Q: What does r2SCAN give for a Mnᵢ center in zircon (ZrSiO₄)?
A: The net atomic charge of Mn from Bader analysis, defect charge state +4 is 1.93 e, the net atomic charge of Mn from Bader analysis, defect charge state +3 is 1.74 e, the net atomic charge of Mn from Bader analysis, defect charge state +2 is 1.45 e, the net atomic charge of Mn from Bader analysis, defect charge state +1 is 1.14 e, the net atomic charge of Mn from Bader analysis, defect charge state 0 is 0.96 e and the net atomic charge of Mn from Bader analysis, defect charge state -3 is -0.12 e.